Computed values

formula & space group & theory & remark & result \\
\hline
Ta-Nb-Ru compound TaNbRu & No. 107 & r2SCAN & without LO-TO splitting & top zone-centre optical mode 247 cm^-1 \\
MgAlGaSnAs4 & No. 82 & r2SCAN & - & average volume per atom 25.1 Å3/atom \\